{"formula": "Sb3AsSe3", "sg": "R3m", "case": "neutral As vacancy, 28-atom cell", "xc": "PBEsol", "mean outward NN displacement Δr around the defect [Å]": -0.180, "maximum host-atom displacement [Å]": 1.115}
{"formula": "lanthanum oxyfluoride(110) slab", "sg": "F4̄3m", "case": "film 8.2 angstroms in thickness", "xc": "PBE", "average nearest-neighbor distance [Å]": 2.357, "height difference between the highest and lowest nuclei in the film [Å]": 6.627, "shortest interatomic contact [Å]": 2.259}
{"formula": "manganese phosphorus trisulfide", "sg": "C2/m", "case": "Ti(Mn), 1/6 substitution", "xc": "rev-vdW-DF2", "cell spin magnetic moment [μB]": 2.998, "largest on-site spin moment [μB]": 4.164}
{"formula": "InGa4PSb4", "sg": "Cm", "case": "(010) surface, 4.3 Å film", "xc": "PBEsol", "ionization potential (IP) [eV]": 4.95}